Computed values

Task: estimate the DFT-r2SCAN result for Ag₂Al₃ in R-3m.
Answer: L* (CIELAB colour) 90, a* 2, b* coordinate in CIELAB colour space 3 and CIE 1976 a,b chroma 4

Q: What does DFT-r2SCAN give for La₆Rh₂PtN in R3?
A: The L* (CIELAB colour) is 72, the a* is 2, the b* coordinate in CIELAB colour space is 4 and the CIE 1976 a,b chroma is 5.

Task: estimate the DFT-r2SCAN result for Sc₆SeS₅ in C2/m.
Answer: L* (CIELAB colour) 82, a* -6, b* coordinate in CIELAB colour space 41 and CIE 1976 a,b chroma 41

Q: What does DFT-r2SCAN give for SbP2O6 in Cmcm?
A: The L* (CIELAB colour) is 35, the a* is 0.00, the b* coordinate in CIELAB colour space is -6 and the CIE 1976 a,b chroma is 6.

Q: What does DFT-r2SCAN give for Sc₂Pt₂In in Immm?
A: The L* (CIELAB colour) is 72, the a* is 2, the b* coordinate in CIELAB colour space is 4 and the CIE 1976 a,b chroma is 4.

Task: estimate the DFT-r2SCAN result for Sc2Zn3In3 in Pm.
Answer: L* (CIELAB colour) 82, a* -2, b* coordinate in CIELAB colour space 5 and CIE 1976 a,b chroma 5

Task: estimate the DFT-r2SCAN result for Sc₃Au₄Zn₂Ga₂ in P-3m1.
Answer: L* (CIELAB colour) 79, a* -4, b* coordinate in CIELAB colour space 4 and CIE 1976 a,b chroma 5

Task: estimate the DFT-r2SCAN result for PtAuGe₃ in C2/m.
Answer: L* (CIELAB colour) 82, a* 0.00, b* coordinate in CIELAB colour space 1 and CIE 1976 a,b chroma 1